Simulation summary

Within r2SCAN, the Dy-Cu-Sn compound DyCuSn₂ (space group P4/nmm) is found to have a formation energy per atom of -0.5 eV/atom. Within r2SCAN+U, Hg₂NiTeO₆ (space group R3̄) is found to have a formation energy per atom of -0.9 eV/atom. Within r2SCAN, barium calcium tungstate (Ba₂CaWO₆) (space group I4/m) is found to have a formation energy per atom of -3.1 eV/atom. Within r2SCAN, the calcium iridium oxide CaIr₂O₆ (space group P3̄1m) is found to have a formation energy per atom of -1.4 eV/atom.